Computed values

crystal; case; method; remark; reaction energy without zero-point or thermal corrections [eV]; reaction free energy at 200 °C with each gas at 1 bar [eV]; reaction free energy at 300 °C with each gas at 1 bar [eV]; reaction free energy at 400 °C with each gas at 1 bar [eV]
reaction 20 CuAl2(s) + [Al(N(CH3)2)3]2(g) → 4 Al4C3(s) + 20 CuAl(s) + 6 AlN(s) + 18 H2(g); -; optB88-vdW//rev-vdW-DF2; this method missed its lab check, putting depositions too far uphill; -16.88; -28.82; -30.45; -32.11
the reaction Ru(PhEt)(chd)(g) + 22 O3(g) → Ru(s) + C6H6(g) + 8 CO2(g) + 22 O2(g) + 6 H2O(g); PhEt: ethylbenzene, chd: 1,3-cyclohexadiene; r2SCAN+rVV10//rev-vdW-DF2; this method missed its lab check, putting depositions too far uphill; -85.16; -94.62; -96.66; -98.66
NbSi2(s) formation via NbF5(g) + 13/2 SiH2I2(g) → NbSi2(s) + 5/4 SiF4(g) + 13/4 SiI4(g) + 13/2 H2(g); -; r2SCAN+rVV10//rev-vdW-DF2; this method missed its lab check, putting depositions too far uphill; -3.80; -4.92; -5.12; -5.33
the reaction Ru(Me-amd)2(CO)2(g) + SiH3N(CH3)2(g) → RuSi(s) + 2 CH3NCCH2(g) + CH3NCH2(g) + 2 HCN(g) + 2 CO(g) + 5 H2(g); Me-amd: N,N'-dimethylacetamidinate; optB88-vdW//rev-vdW-DF2; this method missed its lab check, putting depositions too far uphill; 9.15; 1.14; -0.25; -1.65